DFT results

[DFT (r2SCAN)] ZrSi2 (space group Cmcm), Rh interstitial (Rh_i): Bader charge of Rh = -2.10 e, magnetic moment of Rh = 0 μB, relaxation volume = 16.3 Å³, shortest Rh-Si distance = 2.30 Å, shortest Rh-Zr distance = 2.96 Å
[DFT (r2SCAN)] an extra Rh atom in amorphous SiBCN with 8% H, charge +1, mean over cells (remark: the glass is a bond-switching model; the guest binds to a flaw of the glass in some cells; charge or spin leaves the guest in some cells; an electronic state is unsure): Bader charge of Rh (at the start of migration) = -0.25 e, net spin moment (at the start of migration) = 0.0 μB, distance from Rh to its nearest atom (at the start of migration) = 1.98 Å, strain energy of the glass (at the start of migration) = 1.62 eV